Compound & Symmetry & System & Theory & Remark & Result \\
\hline
Ta3NbP4 & Cm & - & PET-OMAD-S (machine-learned potential) & - & atomic volume 15.0 Å3/atom \\
LaCmCl6 & P-6 & - & PBEsol & - & ρ 5.006 g/cm³; nearest-neighbor distance averaged over all atoms 2.865 Å; unit-cell parameter a 7.370 Å; unit-cell parameter c 4.221 Å; mean Cm bond length over the 9 nearest neighbours 2.858 Å; avg. distance from La to its 9 NNs 2.909 Å \\
(100) ordered CdSe0.2Te0.8 surface & Imm2 & thickness t = 9.1 Å & HSE06 & - & nearest-neighbor distance averaged over all atoms 2.723 Å; separation of the film's two opposite outermost atomic planes 7.436 Å; shortest nearest-neighbor distance 2.599 Å \\
PtZnAg7 & Imm2 & - & HSE06 & - & density of states within about 0.4 eV of the Fermi energy 0.216 states/eV per atom; ΔE_mix vs. I4/mmm PtZn8 and I4/mmm PtAg8 -16.23 meV atom⁻¹ \\
Pt2Se3Te & C2/m & sheet, 2 layers & r²SCAN+rVV10 & - & ionization potential (IP) 4.93 eV \\
Nb5Fe & P4/mmm & - & r2SCAN & doubtful & net magnetization 0.06 μ_B/atom \\
(10-10) Zr3Ir2RhAl3 surface & P-62m & thickness t = 12.2 Å & r²SCAN+SOC & - & vacuum work function 4.03 eV \\
Hf3Zr9O4 & R32 & S substituting for O (next to 3 Hf and 3 Zr), 1 in 8 & vdW-DF2 & doubtful: it includes the strain energy of another functional's geometry & substitution energy 3.59 eV \\